DFT results

Formula	Symmetry	Method	Remark	Formation energy per atom [eV/atom]	measured
W4SiC2P	#187	SCAN	doubtful: it includes the strain energy of another functional's geometry	0.21	-
YMoC2	P63/mmc	LDA	doubtful: it includes the strain energy of another functional's geometry	-0.28	-
SrCu4Ag	F-43m	PET-MAD-S 1.6 (machine-learned potential)	-	-0.02	-
SiS2	#33	r2SCAN+D3(BJ)	-	-0.79	SiS2 (Ibam): formation enthalpy = -250.6 kJ/mol (298 K)